Simulation summary

Within DFT (LDA), hexagonal IrWO$_4$ (P-6m2, no. 187) (remark: doubtful: it includes the strain energy of another functional's geometry) is found to have an energy of formation of -1.10 eV/atom.